| Crystal | Space group | System | Method | Remark | Result |
|---|---|---|---|---|---|
| BiPb2TaO6 | Pmm2 | - | MACE-MPA-0 (machine-learned potential) | - | mean atomic volume 17.7 Å^3/atom |
| ordered W0.75Mo0.25 | Pm-3m | - | DFT-PBE | - | mean atomic volume 16.3 Å^3/atom |
| Rb2Y2S3O | Pm | - | DFT-PBE | doubtful | hole effective mass (harmonic mean over directions) 0.679 m_0 |
| Fe3Co2Ni | P4/mmm | shear strain of +5.4% between the [100] and [001] directions | WC | - | DOS near E_F (about ±0.2 eV) 1.058 states/eV per atom; spin polarization near the Fermi level -72.34 %; largest local magnetic moment (spin contribution) 2.772 Bohr magnetons |
| Ba2SnTiO6 | Fm-3m | - | DFT-r2SCAN | - | calculated E_gap 3.40 eV |
| ScInNb2O8 | P2 | shear strain of +3% between the [001] and [010] directions | DFT-PBEsol | doubtful | hole effective mass (harmonic mean over directions) 2.598 m_0 |
| cubic PTO | Pm-3m | Pmmm prior to relaxation | DFT-r2SCAN | - | calculated E_gap 1.94 eV |
| Sn2Pb2CGe3 | R3m | - | PET-OMat-S (machine-learned potential) | - | B_0 45 GPa |